First-principles data

crystal  space group  case  theory  remark  result
MoTiC  P3m1  +1.2% biaxial strain in the (10-10) plane  PBE  doubtful: the cells may differ in a second way, such as a distortion that only some of them made, so their differences needn't come from the stated change  electronic DOS in a window of about ±0.2 eV centered on the Fermi energy 0.496 states/eV per atom; mean Fermi speed 2.432 10⁵ m/s; strain energy per atom 0.428 meV per atom; average of the two in-plane principal stresses (tension taken as positive) 2.989 GPa
Sn3SSe5  P3m1  -  PBE+D3(BJ)  -  V/N 24.9 A^3/atom
ordered Ta0.5Nb0.5C  Cm  -  PBEsol  -  ΔEf -0.66 eV atom⁻¹
Mn5Rb2As4  Cmcm  -  PBE  -  magnetization M 0.00 μ_B/atom
Sn4Ge7Si  P3m1  +1.6% biaxial strain in the (0001) plane  PET-OMAD-S (machine-learned potential)  -  V/N 26.9 A^3/atom
ordered Hf0.5Zr0.5SnO4  P2  -  TPSS  -  effective mass of electrons 0.40 m₀
NiCo2Fe  P4/mmm  +1% biaxial strain in the (100) plane  PBE  -  magnetization M 1.61 μ_B/atom
WSTe  P-3m1  -2.25% biaxial strain in the (0001) plane, other dimensions held  PBE+D3(BJ)  -  softest optical mode frequency at q = 0 (negative if unstable) 31.34 1/cm
Cu2SnS3  Cm  -1% uniaxial strain along [100]  LDA  -  electronic DOS in a window of about ±0.4 eV centered on the Fermi energy 0.358 states/eV per atom
In2PAs  Ima2  -  GFN1-xTB (tight binding)  -  Hill shear modulus 18.07 GPa; Young's modulus E in the Hill approximation 49.26 GPa; maximum zone-centre phonon frequency ω_max of the modelled cell 328.7 1/cm; energy relative to the R3m ordering -2.199 meV per atom; Hill-averaged Poisson ratio 0.363; Vickers hardness HV from an empirical formula 2.729 GPa
CrB-type CaSi  -  -  PBE  -  electronic DOS in a window of about ±0.2 eV centered on the Fermi energy 0.458 states/eV per atom
t-ZrO2  -  +1% uniaxial strain along [110]  rigid-ion Morse (force field)  doubtful  strain energy per atom 2.153 meV per atom; uniaxial normal stress (compression negative) 6.249 GPa
ordered Cd0.25Zn0.75S0.5Se0.5  P3m1  -3.6% biaxial strain in the (0001) plane, other dimensions held  LDA  -  theoretical minimum vertical band gap 0.471 eV
GeGaSbSe4  I-4m2  -  PW91  -  theoretical energy band gap 0.00 eV
ordered Mg0.5Zn0.5CoF5  C2  -  WC  -  magnetization M 0.57 μ_B/atom
TaSiC2  R3m  -  LDA (VWN)  -  electronic DOS in a window of about ±0.2 eV centered on the Fermi energy 0.394 states/eV per atom; mean Fermi speed 3.684 10⁵ m/s